GGA-PBEsol predicts that the band of the antisymmetric C-H stretch of CH3 bonded to Si (6 modes per cell) at the reacting site before the step O-SiMe3* + WF6 → O-WF5* + SiMe3F (earlier: SiMe3(NMe2) binds at O-H and loses NMe2 as HNMe2) on α-cristobalite SiO2(101) with 4.9 single silanols per nm² (1.6 nm² cell) has an avg. bond length (stretching bonds) of 1.104 angstrom.